Simulation summary

Q: What does DFT (PBEsol) give for a freestanding sheet of CrPbTe3?
A: The mean distance to the closest neighbouring atom is 2.758 Å, the vertical height h between the lowest and highest atoms is 3.444 Å, the a is 6.991 Å and the mean distance between the lead site and the 4 closest atoms is 2.928 Å.

Q: What does DFT (PBEsol) give for Ge2N2O (Cc) (+1% uniaxial strain along [010], other dimensions held)?
A: The mean distance to the closest neighbouring atom is 1.816 Å, the minimum distance from Ge to its nearest neighbors is 1.796 Å and the maximum first-shell Ge–neighbour separation r_max is 1.862 Å.

Task: estimate the DFT (PBE) result for ZrHfCo4Si4 (C2/m, #12) (+3.6% shear deformation between [001] and [010]).
Answer: mean distance to the closest neighbouring atom 2.358 Å, minimum distance from Hf to its nearest neighbors 2.845 Å and maximum first-shell Hf–neighbour separation r_max 3.051 Å

Q: What does DFT (PBEsol) give for MoCrCN (P3m1, #156) (+2% biaxial (0001) strain at constant perpendicular cell length)?
A: The mean distance to the closest neighbouring atom is 1.891 Å, the minimum distance from Cr to its nearest neighbors is 1.834 Å and the maximum first-shell Cr–neighbour separation r_max is 1.911 Å.

Q: What does DFT (PBEsol) give for Zn2Hf (Fd-3m, #227) (cell parameters taken from HfCo2)?
A: The mean distance to the closest neighbouring atom is 2.531 Å and the mean distance between the zinc site and the 6 closest atoms is 2.394 Å.

Q: What does DFT (PBE) give for B1 HfN ([001] axis strained by -3%, remaining dimensions unchanged)?
A: The mean distance to the closest neighbouring atom is 2.199 Å, the minimum distance from Hf to its nearest neighbors is 2.199 Å and the maximum first-shell Hf–neighbour separation r_max is 2.267 Å.

Q: What does DFT (PBE) give for CdGaInO4 (R3m, #160) (cell parameters taken from InGaZnO4)?
A: The mean distance to the closest neighbouring atom is 1.995 Å and the mean distance between the cadmium site and the 4 closest atoms is 2.118 Å.

Q: What does DFT-LDA give for a freestanding sheet of Pb2SeS?
A: The mean distance to the closest neighbouring atom is 2.706 Å, the vertical height h between the lowest and highest atoms is 2.790 Å, the a is 5.945 Å, the lattice parameter b is 5.946 Å and the mean distance between the lead site and the 5 closest atoms is 2.920 Å.

Task: estimate the DFT (PBEsol) result for Sn2Cu3Ni3 (P-6m2, #187) (+4.5% shear deformation between [11-20] and [1-100]).
Answer: mean distance to the closest neighbouring atom 2.547 Å, minimum distance from Sn to its nearest neighbors 2.620 Å and maximum first-shell Sn–neighbour separation r_max 2.729 Å

Task: estimate the r²SCAN+D3(BJ) result for Ga6In2Te3Se5 (P3m1, #156) (+1.2% shear deformation between [1-100] and [0001]).
Answer: mean distance to the closest neighbouring atom 2.531 Å, minimum distance from In to its nearest neighbors 2.625 Å and maximum first-shell In–neighbour separation r_max 2.781 Å

Q: What does DFT (PBE) give for AlIn2As3 (P3m1, #156) (cell parameters taken from In2GaAs3)?
A: The mean distance to the closest neighbouring atom is 2.581 Å and the mean distance between the aluminum site and the 4 closest atoms is 2.552 Å.

Q: What does rev-vdW-DF2 give for WMo3Te8 (Imm2) (+3.6% uniaxial strain along [001], other dimensions held)?
A: The mean distance to the closest neighbouring atom is 2.738 Å, the minimum distance from W to its nearest neighbors is 2.741 Å and the maximum first-shell W–neighbour separation r_max is 2.759 Å.

Task: estimate the DFT (PBE) result for γ-MgH2 (Pbcn, #60) (+2% biaxial (001) strain at constant perpendicular cell length).
Answer: mean distance to the closest neighbouring atom 1.942 Å, minimum distance from Mg to its nearest neighbors 1.942 Å and maximum first-shell Mg–neighbour separation r_max 2.034 Å

Task: estimate the DFT (PBE) result for MoWO6 (Amm2, #38) (+1.12% shear deformation between [010] and [001]).
Answer: mean distance to the closest neighbouring atom 1.786 Å, minimum distance from O to its nearest neighbors 1.724 Å and maximum first-shell O–neighbour separation r_max 1.902 Å

Task: estimate the DFT (PBE) result for AlIn2N3 (P3m1, #156) (+2% biaxial (0001) strain at constant perpendicular cell length).
Answer: mean distance to the closest neighbouring atom 2.058 Å, minimum distance from Al to its nearest neighbors 1.897 Å and maximum first-shell Al–neighbour separation r_max 2.079 Å

Q: What does PBE+D3(BJ) give for SnCdO2 (P4/nmm) (on the lattice of SnZnO2)?
A: The mean distance to the closest neighbouring atom is 2.214 Å and the mean distance between the cadmium site and the 4 closest atoms is 2.206 Å.

Q: What does rVV10 give for alpha-MoCl3 (C2/m, #12) (-3.6% biaxial (001) strain at constant perpendicular cell length)?
A: The mean distance to the closest neighbouring atom is 2.419 Å, the minimum distance from Cl to its nearest neighbors is 2.384 Å and the maximum first-shell Cl–neighbour separation r_max is 2.509 Å.

Q: What does DFT (PBE) give for Sr2HfPbO6 (C2/m) (on the lattice of Sr2HfRuO6)?
A: The mean distance to the closest neighbouring atom is 2.109 Å and the mean distance between the lead site and the 6 closest atoms is 2.117 Å.

Task: estimate the rev-vdW-DF2 result for SnMgO3 (R3m, #160) (+2% biaxial (0001) strain at constant perpendicular cell length).
Answer: mean distance to the closest neighbouring atom 2.060 Å, minimum distance from O to its nearest neighbors 1.924 Å and maximum first-shell O–neighbour separation r_max 2.157 Å

Task: estimate the DFT (PBEsol) result for Ru7Rh3 (P-6m2) (+3% shear strain between [1-100] and [0001]).
Answer: mean distance to the closest neighbouring atom 2.601 Å, minimum distance from Ru to its nearest neighbors 2.582 Å and maximum first-shell Ru–neighbour separation r_max 2.693 Å

Task: estimate the DFT (PBEsol) result for Zr4C3N (R-3m, #166) (-2.25% biaxial (0001) strain at constant perpendicular cell length).
Answer: mean distance to the closest neighbouring atom 2.267 Å, minimum distance from C to its nearest neighbors 2.248 Å and maximum first-shell C–neighbour separation r_max 2.320 Å

Task: estimate the DFT-LDA result for GeSi2N4 (R3m, #160) (+3.6% biaxial (11-20) strain at constant perpendicular cell length).
Answer: mean distance to the closest neighbouring atom 1.876 Å, minimum distance from N to its nearest neighbors 1.811 Å and maximum first-shell N–neighbour separation r_max 2.016 Å

Q: What does r2SCAN meta-GGA give for Zr3HfSe8 (R-3m, #166) (+5.4% shear deformation between [0001] and [1-100])?
A: The mean distance to the closest neighbouring atom is 2.679 Å, the minimum distance from Hf to its nearest neighbors is 2.645 Å and the maximum first-shell Hf–neighbour separation r_max is 2.915 Å.

Task: estimate the DFT (PBEsol) result for Cd2Zr (I4/mmm, #139) (+3% biaxial (001) strain at constant perpendicular cell length).
Answer: mean distance to the closest neighbouring atom 3.084 Å, minimum distance from Zr to its nearest neighbors 3.109 Å and maximum first-shell Zr–neighbour separation r_max 3.212 Å